Computed values

tetragonal MgPd11P2 [No. 123] was studied in r²SCAN, where its formation energy from the elements equals -0.5 eV per atom. a Ti(10-10)/CaO(100) Schottky contact was studied in r²SCAN+rVV10 with HSE06 band edges (remark: this method failed a lab check: a barrier's change between two metals on one substrate), where its n-type Schottky barrier height equals 0.767 eV and its p-type Schottky barrier height equals 4.55 eV.